Calculated properties

| Formula | Case | Functional | Remark | Result |
|---|---|---|---|---|
| dissociation of adsorbed SiBr2Cl2 into adsorbed SiBr2Cl and Cl on Si/Ti-terminated C54 TiSi2(131) (a < b < c setting) | - | harmonic transition-state theory on r2SCAN+rVV10//rev-vdW-DF2 | the same calculation in rev-vdW-DF2 missed its lab check on barriers; it probably has a faster way to split | log10 of the forward rate constant in s⁻¹ (200 °C) 11.5; log10 of the forward rate constant in s⁻¹ (300 °C) 11.7; log10 of the forward rate constant in s⁻¹ (400 °C) 11.9; log10 of the backward rate constant in s⁻¹ (300 °C, per site at unit coverages) -12.6; log10 of the reaction probability per collision from the gas (300 °C) 0.0 |
| SiCl2* → SiCl* + Cl* on Mo(111) | - | harmonic transition-state theory on RPBE//rev-vdW-DF2 | further bonds break past the saddle | log10 of the forward rate constant in s⁻¹ (200 °C) 12.0; log10 of the forward rate constant in s⁻¹ (300 °C) 12.1; log10 of the forward rate constant in s⁻¹ (400 °C) 12.2; log10 of the backward rate constant in s⁻¹ (300 °C, per site at unit coverages) -0.1; log10 of the reaction probability per collision from the gas (300 °C) 0.0 |
| CH3CH(CH3)OH(ads) → CH3CH(CH2)OH(ads) + H(ads) on Rh(111) at a PF3 precoverage of 3.0 nm⁻² | surface cell area 1.01 nm² | harmonic transition-state theory on RPBE//rev-vdW-DF2 | may be too fast, as any rise to the separated fragments isn't counted | log10 of the forward rate constant in s⁻¹ (200 °C) 0.9; log10 of the forward rate constant in s⁻¹ (300 °C) 2.8; log10 of the forward rate constant in s⁻¹ (400 °C) 4.2 |
| reaction CoCp2* → Co(cyclo[CCHCHCHCH])(Cp)* + H* on Co/Si-terminated CoSi(100) precovered with 20.5 Co per nm² | surface cell area 1.56 nm² | harmonic transition-state theory on r2SCAN+rVV10//rev-vdW-DF2 | the same calculation in rev-vdW-DF2 missed its lab check on clean surfaces' barriers; the energy of spin polarization is rev-vdW-DF2's; it may split as it lands; the slab's lower magnetic state isn't used; may be too fast, as any rise to the separated fragments isn't counted | log10 of the forward rate constant in s⁻¹ (200 °C) 13.0; log10 of the forward rate constant in s⁻¹ (300 °C) 13.1; log10 of the forward rate constant in s⁻¹ (400 °C) 13.1 |